Calculated properties

Within PBEsol, U3Ga5 in Cmmm is found to have an electronic density of states near the Fermi level (within about 0.4 eV) of 1.566 states/eV per atom, an arithmetic mean of the Voigt and Reuss shear moduli of 76.12 GPa, a modulus of elasticity (Hill average) of 190.3 GPa and a νH of 0.250. Within HSE06, the neutral Se self-interstitial (Seᵢ) in monoclinic Cd₂Zn₄S₅Se in Cm (36-site supercell, all Δμ = 0 relative to the elemental phases) (remark: doubtful: it includes the strain energy of another functional's geometry) is found to have an energy of formation of 2.10 eV. Within mBEEF, a (110)-oriented surface of tetragonal Mg₈La in I4/mmm (6.8 Å slab) is found to have an electronic density of states near the Fermi level (within about 0.2 eV) of 0.523 states/eV per atom. Within r²SCAN+SOC, a Nb substitutional on Ti (Nb_Ti) (site 4 of 4) in orthorhombic HfZr₂Ti₅N₄ in Pmm2 (on 1 of 15 sublattice sites) is found to have an electronic density of states near the Fermi level (within about 0.4 eV) of 0.472 states/eV per atom. A (110)-oriented surface of tetragonal ordered W₀.₅Mo₀.₅Al in P4mm (11.4 Å slab) was studied in HSE06 (remark: doubtful: it includes the strain energy of another functional's geometry), where its specific surface energy equals 2.08 J m⁻². Within HISS, a (100)-oriented surface of tetragonal SrMg₂InSn in I4mm (7.0 Å slab) (remark: doubtful: it includes the strain energy of another functional's geometry) is found to have a specific surface energy of 0.84 J m⁻². Within PBEsol, Li2Al2SeTe3 in C2 is found to have a cell volume per atom of 27.8 Å3/atom. Within PBEsol, a Zn substitutional on Ga (Zn_Ga) in tetragonal CaRh₂GaSi in P4/nmm (on 1 of 6 sublattice sites) (remark: doubtful: it relaxed to a cell whose proportions differ from the given one's by over 8%) is found to have a ΔE_sub of 0.52 eV. cubic FrKScAgCl₆ in F4̄3m was studied in r²SCANh, where its theoretical band gap equals 4.55 eV. The (100) surface of Rh3Pt in I4/mmm (7.6 Å film) was studied in vdW-DF-C09, where its electron work function equals 5.31 eV. A neutral vacant Cd site (Va_Cd) (next to 4 Te) in orthorhombic ordered CdS₀.₄Te₀.₆ in Imm2 (30-site supercell, all Δμ = 0 relative to the elemental phases) was studied in r²SCAN+SOC (remark: doubtful: it includes the strain energy of another functional's geometry), where its energy of formation equals 2.68 eV. Within PET-MAD-S 1.6 (machine-learned potential), a neutral vacant vanadium site (Va_V) in monoclinic HfTiV₈Si₆ in C2 (32-site supercell, all Δμ = 0 relative to the elemental phases) is found to have an energy of formation of 2.86 eV. A Tl substitutional on Ga (Tl_Ga) (4-fold site) in orthorhombic Sr₂Rh₄ZnGa₃ in C222 (on 1 of 9 sublattice sites) was studied in BEEF-vdW, where its electronic density of states near the Fermi level (within about 0.4 eV) equals 0.386 states/eV per atom. Within LDA, a Se substitutional on P (Se_P) in orthorhombic Mo₅B₂P in Fmmm (on 1 of 4 sublattice sites) (remark: doubtful: it includes the strain energy of another functional's geometry) is found to have a ΔE_sub of 2.29 eV. Within r²SCAN, a (100)-oriented surface of monoclinic Sr₄Sn₂Bi₅ in P2/m (16.0 Å slab) is found to have an electron work function of 4.10 eV. Within r²SCAN, kesterite Cu₂ZnSnSe₄ in I4̄ is found to have an a of 5.699 Å and a unit cell dimension c of 11.38 Å. Experiment gives Cu2ZnSnSe4 (I-4) a = 5.681 Å (tetragonal). Within LDA, rhombohedral Cu₃AgAl₄O₈ in R3̄m is found to have a hole effective mass (harmonic mean over directions) of 1.081 m₀. A (112̄0)-oriented surface of rhombohedral Pd₃Au₂In₂Sn in R3m (4.4 Å slab) was studied in GAM, where its electron work function equals 4.32 eV. Within mBEEF, a (112̄0)-oriented surface of rhombohedral MgPbSe₂ in R3m (12.0 Å slab) is found to have an electron affinity χ of 3.17 eV. A (001) film of TaRh2 (about 12 Å thick, with Ir for the outermost Rh) was studied in HSE06, where its electron work function equals 4.14 eV. Within r²SCAN, a neutral Po-on-Sr antisite (Po_Sr) in monoclinic Sr₂MgPoO₆ in C2/m (cell size N_atoms = 30) is found to have an average displacement of first-nearest-neighbor atoms away from the defect site of -0.348 Å and a maximum host-atom displacement of 0.502 Å. A neutral O interstitial (Oᵢ) in hexagonal Fr₃As in P6₃/mmc (cell size N_atoms = 24) was studied in r²SCAN+D4, where its electronic density of states near the Fermi level (within about 0.4 eV) equals 1.069 states/eV per atom. An I substitutional on S (I_S) in a sheet of GaSF (on 1 of 12 sublattice sites) was studied in r²SCAN (remark: doubtful), where its electron work function equals 3.05 eV. Within r²SCAN+rVV10, a (100)-oriented surface of orthorhombic MoNiSi in Pnma (11.9 Å slab) is found to have an electron work function of 4.91 eV.